Calculated properties

| crystal | symmetry | system | method | remark | result |
|---|---|---|---|---|---|
| Ag₂MgSnSe₄ (silver magnesium tin selenide) | I-4, No. 82 | (001) face, terminated by half a layer of AgMg over 2 Se, from the bulk band edges | r2SCAN+rVV10 | - | ionization energy 6.15 eV |
| In₄As₃Se | I-42m, No. 121 | - | r2SCAN+rVV10 | - | cell volume per atom 29.5 Å^3/atom |
| low clinoenstatite magnesium metasilicate | - | substitutional Al impurity at the Si site (Al(Si)), crystallographic site 4e at (0.05, 0.16, 0.82), synthesis conditions most favoring the defect | r2SCAN with HSE06 band edges | - | formation energy (charge +1, Fermi level at VBM) 2.55 eV; formation energy (charge 0, Fermi level at VBM) 1.86 eV; formation energy (charge -1, Fermi level at VBM) 3.37 eV |
| bismuth silicon oxide | I23, No. 197 | Bi vacancy (V(Bi)) | HSE06 | - | (+1/+2) double donor level above the valence band 0.57 eV; (+1/+2) double donor level below the conduction band 3.04 eV; (-3/+1) transition level above the valence band 1.26 eV; (-3/+1) transition level below the conduction band 2.35 eV |
| GaAs | F-43m | Ag migration by the interstitial mechanism, zinc-blende, charge +1 | r2SCAN | - | migration barrier for 3D diffusion 0.28 eV |
| zirconium(IV) oxide | P4₂/nmc, No. 137 | substitutional Ru impurity at the Zr site (Ru(Zr)) | r2SCAN with HSE06 band edges | further charges may be stable | (+2/+4) transition level above the valence band 0.97 eV; (+2/+4) transition level below the conduction band 4.74 eV; (+1/+2) double donor level above the valence band 1.52 eV; (+1/+2) double donor level below the conduction band 4.19 eV; (-1/0) acceptor level above the valence band 3.17 eV; (-1/0) acceptor level below the conduction band 2.54 eV |
| uranium(IV) phosphite | P-3m1, No. 164 | - | r2SCAN+rVV10 | - | single-layer electron affinity 3.13 eV; monolayer thickness t (top to bottom atomic plane) 6.19 Å; monolayer strain on release from the crystal -0.6 %; interlayer distance in the bulk crystal 5.17 Å; minimum interlayer atom–atom distance 2.99 Å |
| diamond cubic elemental silicon | Fd-3m, No. 227 | complex formed by a substitutional B dopant and a substitutional Sn dopant (B(Si)–Sn(Si)) | HSE06 | shallow levels aren't counted | only thermodynamically stable charge state -1 e |
| Nb₃Sb₂Te₅ | I-43m, No. 217 | substitutional F impurity at the Te site (F(Te)), Wyckoff 12d, x = 0.25, y = 0.5, z = 0 | r2SCAN with HSE06 band edges | further charges may be stable | (-1/0) acceptor level above the valence band 1.02 eV; (-1/0) acceptor level below the conduction band 0.23 eV |
| C9H7NO4Zn | C2/c | self-trapped electron | r2SCAN+rVV10 | - | energy gain upon self-trapping 0.39 eV; E_c − E_t 0.96 eV; lattice distortion energy 0.57 eV; hopping barrier 0.39 eV |
| ZnGaON | Pca2₁, No. 29 | self-trapped hole (STH) | r2SCAN | no self-trapped carrier was found | energy gain upon self-trapping 0.00 eV |
| GaAlP₂ (gallium aluminum phosphide) | R3m, No. 160 | neutral Ga vacancy (V(Ga)), at the Ga-rich extreme | r2SCAN | - | formation energy before geometry optimization 4.97 eV; ΔM_net 3 μ_B |